[HSE06+D3(BJ)] TaMoReSe6 (space group Cm, No. 8), shear strain of +2.25% between the [001] and [010] directions: calculated band-gap energy = 0.99 eV
[SOGGA11] W4VB6 (space group Cmmm, No. 65): calculated band-gap energy = 0.00 eV
[DFT-PBEsol] In5GaP3Sb3 (space group P3m1, No. 156), under uniaxial strain of +2.4% in the [0001] direction, other dimensions fixed: calculated band-gap energy = 0.00 eV
[DFT-HSE06] bismuth selenide (space group P21/m, No. 11): calculated band-gap energy = 1.46 eV [experiment: Bi2Se3 (tetradymite type, R-3m): band gap 0.28 eV]
[HSEsol] MgAl2O4 (space group R3m), -3.6% uniaxial strain along [11-20]: calculated band-gap energy = 6.67 eV
[DFT (LDA)] Y2Ru3Au (space group R-3m, No. 166): calculated band-gap energy = 0.00 eV
[GW (G0W0 from r2SCAN)] CClN (space group Pmmn, No. 59), at the lattice parameters of CBrN: calculated band-gap energy = 9.94 eV
[r2SCAN-L] strontium molybdate (space group I41/amd, No. 141): calculated band-gap energy = 3.93 eV
[OFR2] orthorhombic Ti3Sn, -1.5% (001) biaxial strain: calculated band-gap energy = 0.00 eV
[v2-sregTM] TiSn3Se8, two-dimensional crystal, at the lattice parameters of ZrSn3Se8: calculated band-gap energy = 0.00 eV
[rev-vdW-DF2] GePb3 (space group Pmmn, No. 59): calculated band-gap energy = 0.00 eV
[DFT-HSE06] Fr3RbAu4 (space group Pmmm): calculated band-gap energy = 0.96 eV